At the HSE03 level, orthorhombic Al1 Y1 (Cmcm, No. 63) (remark: doubtful: it relaxed to a cell whose proportions differ from the given one's by over 8%; without LO-TO splitting) shows a highest zone-center phonon of 322 cm-1.

At the r2SCAN level, cubic Ti3 W5 (Im-3m, No. 229) shows a volume of 15.8 Å³/atom.

At the PBEsol level, TaNi2Cu (Pmmm) shows a volume of 12.4 Å³/atom.

According to r2SCAN, cubic In1 Ti3 (Pm-3m, No. 221) has a density of states within about 0.2 eV of the Fermi level of 1.014 states/eV per atom, a Drude plasma energy (mean over directions) of 3.136 eV and a resistivity times mean free path, ρλ (mean over directions) of 13.83 10⁻¹⁶ Ω m².

At the revTPSS level, LaYIr2B2N2 (P4mm) shows a volume of 13.5 Å³/atom.

At the LDA level, orthorhombic Nb1 S8 Ta2 Ti1 (Pmm2, No. 25) shows a density of states within about 0.4 eV of the Fermi level of 0.641 states/eV per atom and a largest spin moment on one atom of 0.000 μB.

At the PBEsol level, monoclinic ordered Al0.5In0.5P0.25As0.25Sb0.5 (Cm, No. 8) (-1.5% [100] uniaxial strain, lateral dimensions fixed) shows an energy relative to the unstrained cell of 2.128 meV/atom and a uniaxial stress, positive in tension of -1.654 GPa.

According to PET-MAD-S 1.6+D3(BJ) (machine-learned potential), orthorhombic Ag2 S4 Si1 Sr1 (I222, No. 23) has a shear modulus (Hill average) of 20.00 GPa, a Young's modulus (Hill average) of 53.35 GPa, a Poisson's ratio (Hill average) of 0.333, a longitudinal speed of sound in a polycrystal of 4.234 km/s, a transverse speed of sound in a polycrystal of 2.116 km/s and an elastic Debye temperature of 254.7 K.

According to r2SCAN, ZrCoBi (F-43m) has a volume of 19.7 Å³/atom.

At the PBEsol level, NbMo4Pt2Al (P-4m2) shows a lowest optical phonon at the zone centre (negative if imaginary) of 90.88 cm⁻¹.

According to GAM, CdHgSe2 (Cm) has a formation energy of -0.30 eV/atom.

According to MS2, CaSnTe2 (P4/mmm) has a volume of 31.8 Å³/atom.